DFT results

| compound | system | functional | broken back-bond count per simulation cell |
|---|---|---|---|
| gold (100) surface, bare before adsorption, with 0.7 × 10¹⁴ Br atoms/cm² adsorbed | 1.34 nm² cell | r²SCAN+rVV10 | 0.0 |